{"formula": "AlGaCu₂O₄", "sg": "No. 12", "case": "neutral Cu monovacancy (V_Cu), biaxially strained by +2.4% in the (101̄0) plane, cell of 32 atoms", "xc": "r2SCAN", "total spin magnetic moment of the cell [Bohr magnetons]": 1, "maximum site-projected spin moment [Bohr magnetons]": 0.190}
{"formula": "SnZnCu₂S₄", "sg": "No. 82", "case": "Nb incorporated on the Sn sublattice (Nb_Sn), substituted fraction x = 1/4", "xc": "PW91", "remark": "doubtful: the moment doesn't fit the electron count, so bands are partly filled on this k-mesh", "total spin magnetic moment of the cell [Bohr magnetons]": 0.788, "maximum site-projected spin moment [Bohr magnetons]": 0.603}
{"formula": "Ti₃SrBa₂O₉", "sg": "No. 6", "case": "neutral Ti monovacancy (V_Ti) (site 1 of 2), 30-atom supercell", "xc": "r2SCAN", "total spin magnetic moment of the cell [Bohr magnetons]": 3.999, "maximum site-projected spin moment [Bohr magnetons]": 0.561}
{"formula": "HfSiC₂", "sg": "No. 156", "case": "neutral Si monovacancy (V_Si) (site 1 of 3), 36-atom supercell", "xc": "PBEsol", "remark": "doubtful: the moment doesn't fit the electron count, so bands are partly filled on this k-mesh", "total spin magnetic moment of the cell [Bohr magnetons]": 1.269, "maximum site-projected spin moment [Bohr magnetons]": 0.121}